DFT results

Q: What does DFT-PBEsol give for Bi4Se4ICl3 in Pm, no. 6 (remark: doubtful: the cell and its end members may not have kept one structure)?
A: The energy of mixing from BiSeI and BiSeCl in the Pnma structure is 7.786 meV/atom.